When ordered HfS1.5Te0.5 [P3m1] is calculated with hybrid DFT (HSE06), the calculated band gap is 0.00 eV. We ran DFT-LDA on a 2D sheet of TiOCl (in-plane strain: +2.4%, biaxial) and found that its calculated band gap is 0.00 eV.